Simulation summary

When the O-P pair (O_i–P_Si) in beta-silicon nitride (P6_3/m) (charge 0, spin 1/2, about Cs symmetry, nucleus: N with 3 Si at 1.73 Å, 2.8 Å from the atom with the most spin, mean of 2 alike) is calculated with DD-PBE0 on HSE06 geometries, the isotropic hyperfine parameter A_iso of ¹⁴N is 1.44 MHz, the ¹⁴N anisotropic hyperfine constant b (A∥ = a + 2b) is 1.12 MHz, the ¹⁴N NQCC is -2.33 MHz and the Voronoi spin population of the atom is 0.016 electrons. When an Al-on-N antisite defect (Al_N) in aluminum nitride (charge 0, spin 1, about C3v symmetry, nucleus: N with 4 Al at 1.86 to 1.92 Å, 3.4 Å from the atom with the most spin, mean of 3 alike) is calculated with r2SCAN on HSE06 geometries (remark: in a test radical the isotropic part was over 25% off the all-electron value), the isotropic hyperfine parameter A_iso of ¹⁴N is 1.88 MHz and the ¹⁴N anisotropic hyperfine constant b (A∥ = a + 2b) is 0.56 MHz. When the N-B pair (N_i–B_Ga) in gallium nitride (charge +1, spin 1, about Cs symmetry, nucleus: N with 1 N at 1.27 Å and 2 Ga at 1.96 Å, part of the defect, 1.27 Å from the atom with the most spin) is calculated with PBEsol on HSE06 geometries, the isotropic hyperfine parameter A_iso of ¹⁴N is 6.78 MHz, the ¹⁴N anisotropic hyperfine constant b (A∥ = a + 2b) is 10.4 MHz, the ¹⁴N NQCC is 0.93 MHz and the Voronoi spin population of the atom is 0.695 electrons. When a N-on-O antisite defect (N_O) in sinoite (disilicon dinitride oxide) (charge +1, spin 1, about Cs symmetry, nucleus: N with 3 Si at 1.70 to 1.74 Å, 2.71 Å from the atom with the most spin, mean of 2 alike) is calculated with r2SCAN on HSE06 geometries (remark: HSE06, which gave the structure, may spread the hole too far; in a test radical the isotropic part was over 25% off the all-electron value), the isotropic hyperfine parameter A_iso of ¹⁴N is 4.32 MHz and the ¹⁴N anisotropic hyperfine constant b (A∥ = a + 2b) is 2.41 MHz. We ran r2SCAN on HSE06 geometries on the H-N pair (H_i–N_O) in monoclinic hafnia (charge +1, spin 1/2, on the O site with 3 Hf at a mean 2.08 Å, about C1 symmetry, nucleus: N with 1 H at 1.03 Å and 3 Hf at 2.17 to 2.50 Å, part of the defect and with the most spin) (remark: this charge is never the stable one; in a test radical the isotropic part was over 25% off the all-electron value) and found that its isotropic hyperfine parameter A_iso of ¹⁴N is 45.5 MHz and its ¹⁴N anisotropic hyperfine constant b (A∥ = a + 2b) is 35.8 MHz. When a vacant B site (Va_B) in zinc blende boron nitride (charge -1, spin 1, about Cs symmetry, nucleus: N with 4 B at 1.56 to 1.58 Å, 2.44 Å from the atom with the most spin, mean of 2 alike) is calculated with PBEsol on HSE06 geometries (remark: not a gapped ground state in this method), the isotropic hyperfine parameter A_iso of ¹⁴N is 2.83 MHz, the ¹⁴N anisotropic hyperfine constant b (A∥ = a + 2b) is 1.13 MHz, the ¹⁴N NQCC is 0.07 MHz and the Voronoi spin population of the atom is 0.036 electrons. When a N interstitial (N_i) in 3C-silicon carbide (F-43m) (3C polytype, charge 0, spin 1/2, about C2v symmetry, nucleus: N with 1 C at 1.38 Å and 2 Si at 1.70 Å, part of the defect, 1.38 Å from the atom with the most spin) is calculated with DD-PBE0 on HSE06 geometries, the isotropic hyperfine parameter A_iso of ¹⁴N is -2.48 MHz, the ¹⁴N anisotropic hyperfine constant b (A∥ = a + 2b) is 4.32 MHz, the ¹⁴N NQCC is -4.28 MHz and the Voronoi spin population of the atom is 0.069 electrons. We ran DFT-HSE06 on the N-B pair (N_O–B_Si) in α-quartz silica (P3_221) (charge 0, spin 1, about C1 symmetry, nucleus: N with 1 B at 1.63 Å and 1 Si at 1.78 Å, part of the defect and with the most spin) (remark: the ground state is unsure; HSE06, which gave the structure, may spread the hole too far) and found that its isotropic hyperfine parameter A_iso of ¹⁴N is 24.8 MHz, its ¹⁴N anisotropic hyperfine constant b (A∥ = a + 2b) is -21.9 MHz, its ¹⁴N NQCC is -4.24 MHz, its η_EFG is 0.05, its Voronoi spin population of the atom is 1.746 electrons and its s-orbital spin population in the atom's PAW sphere is 0.040 electrons. When a N interstitial (N_i) in α-aluminum oxide (charge +1, spin 1, about C1 symmetry, nucleus: N with 1 O at 1.26 Å and 2 Al at 1.90 to 2.15 Å, part of the defect and with the most spin) is calculated with r2SCAN on HSE06 geometries (remark: a lower, rearranged state exists; the ground state is unsure; in a test radical the isotropic part was over 25% off the all-electron value), the isotropic hyperfine parameter A_iso of ¹⁴N is 34.0 MHz and the ¹⁴N anisotropic hyperfine constant b (A∥ = a + 2b) is -17.6 MHz. We ran r2SCAN on HSE06 geometries on N on the O site (N_O) in monoclinic zirconium dioxide (charge +2, spin 1/2, on the O site with 3 Zr at a mean 2.09 Å, about C1 symmetry, nucleus: N with 1 O at 1.38 Å and 2 Zr at 2.15 to 2.26 Å, part of the defect and with the most spin) (remark: in a test radical the isotropic part was over 25% off the all-electron value) and found that its isotropic hyperfine parameter A_iso of ¹⁴N is 57.0 MHz and its ¹⁴N anisotropic hyperfine constant b (A∥ = a + 2b) is 39.9 MHz.